First-principles data

F-terminated wurtzite ZnO(10-10) with 11.9 F/nm², ligand transfer F* + BI3 → I* + BFI2, which hands I to a top Zn atom (originally bonded to 4 F and 1 O), A = 1.34 nm² per surface cell | transition-state theory on HSE06-D3(BJ)//r2SCAN+rVV10 (remark: r2SCAN+rVV10 missed its lab check on barriers; a higher saddle may lie on the way; the products lie above the transition state; the surface is metastable, as it has a lower form) | base-10 logarithm of the forward rate constant in s⁻¹ at 150 °C, with the adsorbed state as the initial state: 10.5 | base-10 logarithm of the forward rate constant in s⁻¹ at 250 °C, with the adsorbed state as the initial state: 10.9 | base-10 logarithm of the forward rate constant in s⁻¹ at 350 °C, with the adsorbed state as the initial state: 11.3
α-cristobalite SiO2(101) at 4.9 NH2/nm², etch step (*O)3Si(NH2) + HCl(g) → (*O)2SiCl(NH2) + *OH (HCl breaking the Si-O back bond), 1.63 nm² slab model | transition-state theory on rev-vdW-DF2//r2SCAN+rVV10 (remark: r2SCAN+rVV10 missed its lab check on barriers; a higher saddle may lie on the way; a proton is already shared or passed in the adsorbed state; the surface is metastable, as it has a lower form) | log10 of the forward rate constant (s⁻¹) at 25 °C, starting from the adsorbed reactant: -17.6 | log10 of the forward rate constant (s⁻¹) at 250 °C, starting from the adsorbed reactant: -4.6 | log10 of the forward rate constant (s⁻¹) at 600 °C, starting from the adsorbed reactant: 2.3
clean GaN(000-1)-2×2 with Ga adatoms, reaction B(C2H5)3(g) → B(C2H5)2* + C2H5* (dissociative adsorption; B(C2H5)2 goes to the N rest atom and C2H5 to the Ga adatom) at an adatom and the nearest rest atom (bare Ga and bare N), 1.05 nm² cell | transition-state theory on rev-vdW-DF2//r2SCAN+rVV10 (remark: r2SCAN+rVV10 missed its lab check on barriers) | base-10 logarithm of the rate constant (s⁻¹) at 700 °C, with the adsorbed state as the initial state: 10.9 | base-10 logarithm of the rate constant (s⁻¹) at 900 °C, with the adsorbed state as the initial state: 11.3 | base-10 logarithm of the rate constant (s⁻¹) at 1100 °C, with the adsorbed state as the initial state: 11.6
clean InP(110) surface, reaction Mg(C5H5)2(g) → MgC5H5* + C5H5* (dissociative adsorption; MgC5H5 goes to the In atom and C5H5 to the P atom) at two top atoms that face each other across a trough (bare In and bare P), lateral cell area of 1.47 nm² | transition-state theory on ωB97M-V//r2SCAN+rVV10 (remark: r2SCAN+rVV10 missed its lab check on barriers; a lower path may exist) | lg(k/s⁻¹), intermediate → TS, at 400 °C: -1.1 | lg(k/s⁻¹), intermediate → TS, at 550 °C: 1.3 | lg(k/s⁻¹), intermediate → TS, at 700 °C: 2.9
H-saturated Si(100)-2×1 (two H per dimer, one on each Si), reaction Si-H* + WCl5 → Si-WCl4* + HCl (ligand exchange on a hydrogen-ended surface), lateral cell size 1.18 nm² | transition-state theory on r2SCAN+rVV10 (remark: not checked against measurements) | log_10 k(300 °C) for barrier crossing by the adsorbed reactant (k in s⁻¹): 4.3 | log_10 k(400 °C) for barrier crossing by the adsorbed reactant (k in s⁻¹): 5.5
Al(111) surface, no adsorbates or surface termination groups, reaction F* + SiF3* → SiF4 (ligand's removal by a reducing agent's fragment; following SiF4 → SiF3* + F*; the grafted Si is bonded to one Al of the surface), lateral cell area of 1.10 nm² | transition-state theory on rev-vdW-DF2//r2SCAN+rVV10 (remark: not checked against measurements; the reference surface isn't in its lowest form) | log10 of the rate constant in s⁻¹ at 100 °C: 8.6 | log10 of the rate constant in s⁻¹ at 200 °C: 9.3 | log10 of the rate constant in s⁻¹ at 300 °C: 9.7 | log10 of the rate constant in s⁻¹ at 400 °C: 10.0
amorphous Si3N4 with 4.3 NH2 and 4.3 NH per nm², etch step (*N)2SiF2 + HF(g) → (*N)SiF3 + *NH (HF breaking the Si-N back bond; once the site has reacted with 1 HF), at the Si that starts bonded to F at 1.59, F at 1.61, N at 1.73 and N at 1.75 Å, whose 1.73 Å bond breaks, 1.16 nm² cell | transition-state theory on r2SCAN+rVV10 (remark: this method missed its lab check on barriers; a proton is already shared or passed in the adsorbed state; its edge-sharing tetrahedra may be unusually reactive; one patch of a glass that a learned potential made; one site of one small amorphous model; the surface is metastable, as it has a lower form) | log10 of the forward rate constant (s⁻¹) at 25 °C, starting from the adsorbed reactant: -12.0 | log10 of the forward rate constant (s⁻¹) at 250 °C, starting from the adsorbed reactant: -1.2 | log10 of the forward rate constant (s⁻¹) at 600 °C, starting from the adsorbed reactant: 4.5
otherwise H-covered Si(110), reaction Ga(CH3)2* + H* → GaCH3* + CH4(g) (elimination from an adsorbed fragment; the group's CH3 leaves with the other site's H) at two bonded surface atoms (Ge-Ga(CH3)2 and Ge-H), 1.25 nm² cell | transition-state theory on RPBE//r2SCAN+rVV10 (remark: not checked against measurements) | log₁₀(k/s⁻¹) for barrier crossing at 400 °C: 0.2 | log₁₀(k/s⁻¹) for barrier crossing at 600 °C: 3.1 | log₁₀(k/s⁻¹) for barrier crossing at 800 °C: 4.9 | log₁₀(k/s⁻¹) for barrier crossing at 1000 °C: 6.2
Ge(111), with one H on each top Ge atom, reaction Ge-H* + InMe3 → Ge-InMe2* + CH4 (ligand exchange on a hydrogen-ended surface), lateral cell area of 1.25 nm² | transition-state theory on r2SCAN+rVV10 (remark: not checked against measurements) | base-10 logarithm of the rate constant (s⁻¹) at 300 °C, with the adsorbed state as the initial state: 4.4 | base-10 logarithm of the rate constant (s⁻¹) at 400 °C, with the adsorbed state as the initial state: 5.5
clean GaAs(110) surface, reaction Al(CH3)3(g) → Al(CH3)2* + CH3* (dissociative adsorption; Al(CH3)2 goes to the Ga atom and CH3 to the As atom) at two top atoms that face each other across a trough (bare Ga and bare As), lateral cell area of 1.35 nm² | transition-state theory on HSE06-D3(BJ)//r2SCAN+rVV10 (remark: r2SCAN+rVV10 missed its lab check on barriers) | base-10 logarithm of the rate constant (s⁻¹) at 400 °C, with the adsorbed state as the initial state: -4.6 | base-10 logarithm of the rate constant (s⁻¹) at 550 °C, with the adsorbed state as the initial state: -1.3 | base-10 logarithm of the rate constant (s⁻¹) at 700 °C, with the adsorbed state as the initial state: 1.0
monoclinic HfO2(-111) with hydroxyl coverages of 2.3 OH/nm² (terminal) and 2.3 OH/nm² (bridging), reaction O-H* + CoCp(CO)2 → O-Co(CO)2* + CpH (first ligand exchange), lateral cell area of 1.31 nm² | transition-state theory on r2SCAN+rVV10 (remark: this method missed its lab check on barriers; a spin crossing wasn't calculated; its electronic state is in doubt; the barrier may be largely the molecule's release from another site; the products lie above the transition state) | base-10 logarithm of the rate constant (s⁻¹) at 100 °C, with the adsorbed state as the initial state: -5.0 | base-10 logarithm of the rate constant (s⁻¹) at 200 °C, with the adsorbed state as the initial state: -1.1 | base-10 logarithm of the rate constant (s⁻¹) at 300 °C, with the adsorbed state as the initial state: 1.5 | base-10 logarithm of the rate constant (s⁻¹) at 400 °C, with the adsorbed state as the initial state: 3.3
hydroxylated (111) surface of bixbyite-type In2O3, bearing 3.4 bridging OH groups per square nanometre, reaction O-H* + Ti(NMe2)4 → O-Ti(NMe2)3* + HNMe2 (first ligand exchange), lateral cell area of 1.78 nm² | transition-state theory on r2SCAN+rVV10 (remark: this method missed its lab check on barriers; a barrierless path may exist; a lower path may exist; other bonds change too) | base-10 logarithm of the rate constant (s⁻¹) at 100 °C, with the adsorbed state as the initial state: 8.1 | base-10 logarithm of the rate constant (s⁻¹) at 200 °C, with the adsorbed state as the initial state: 9.1 | base-10 logarithm of the rate constant (s⁻¹) at 300 °C, with the adsorbed state as the initial state: 9.8 | base-10 logarithm of the rate constant (s⁻¹) at 400 °C, with the adsorbed state as the initial state: 10.2
4H-SiC(0001) fully terminated by OH on the top-layer Si atoms, one per atom, reaction O-H* + AlMe3 → O-AlMe2* + CH4 (first ligand exchange), lateral cell size 0.98 nm² | transition-state theory on HSE06-D3(BJ)//r2SCAN+rVV10 with a CCSD(T) cluster correction (remark: r2SCAN+rVV10 missed its lab check on barriers; a lower path may exist; on the hexagonally stacked one of this polytype's two terraces) | log_10 k(300 °C) for barrier crossing by the adsorbed reactant (k in s⁻¹): 7.4 | log_10 k(400 °C) for barrier crossing by the adsorbed reactant (k in s⁻¹): 8.1
amorphous AlOF, ligand transfer F* + Ga(CH3)3 → CH3* + GaF(CH3)2, which hands CH3 to a top Al atom (originally bonded to 4 F and 2 O), 1.39 nm² cell | transition-state theory on HSE06-D3(BJ)//r2SCAN+rVV10 (remark: r2SCAN+rVV10 missed its lab check on barriers; a higher saddle may lie on the way; a lower path may exist; one site of one small amorphous model; the barrier may be largely the molecule's release from another site; the products lie above the transition state; the starting site has a lower form) | base-10 logarithm of the forward rate constant in s⁻¹ at 150 °C, with the adsorbed state as the initial state: 1.6 | base-10 logarithm of the forward rate constant in s⁻¹ at 250 °C, with the adsorbed state as the initial state: 3.6 | base-10 logarithm of the forward rate constant in s⁻¹ at 350 °C, with the adsorbed state as the initial state: 4.9
hydroxylated α-Al2O3(0001) slab carrying 15.3 bridging OH groups per square nanometre, reaction O-H* + O-Zr(OH)3* → (O)2Zr(OH)2* + H2O (condensation; following O-H* + ZrCl4 → O-ZrCl3* + HCl and then O-ZrCl3* + H2O → O-ZrCl2(OH)* + HCl and then O-ZrCl2(OH)* + H2O → O-ZrCl(OH)2* + HCl and then O-ZrCl(OH)2* + H2O → O-Zr(OH)3* + HCl; the grafted Zr is bonded to one O and two OH of the surface), lateral cell size 1.37 nm² | transition-state theory on RPBE//r2SCAN+rVV10 (remark: not checked against measurements; the products lie above the transition state) | log₁₀(k/s⁻¹) for barrier crossing at 100 °C: 4.4 | log₁₀(k/s⁻¹) for barrier crossing at 200 °C: 6.3 | log₁₀(k/s⁻¹) for barrier crossing at 300 °C: 7.5 | log₁₀(k/s⁻¹) for barrier crossing at 400 °C: 8.4
AlN(0001) surface with spectator H adatoms away from the reaction site, reaction NH3(g) + C2H5* → NH2* + C2H6(g) (exchange with a surface group; the molecule's H atom bonds to the surface group's C atom, and the rest of the molecule stays on the surface) at a surface Al atom, 0.75 ML H coverage, H on an adjacent Al, 1.00 nm² surface cell | transition-state theory on r2SCAN+rVV10 (remark: not checked against measurements; a higher saddle may lie on the way; the barrier may be largely the molecule's release from another site) | base-10 logarithm of the rate constant (s⁻¹) at 1100 °C, with the adsorbed state as the initial state: 8.2 | base-10 logarithm of the rate constant (s⁻¹) at 1350 °C, with the adsorbed state as the initial state: 9.0 | base-10 logarithm of the rate constant (s⁻¹) at 1600 °C, with the adsorbed state as the initial state: 9.6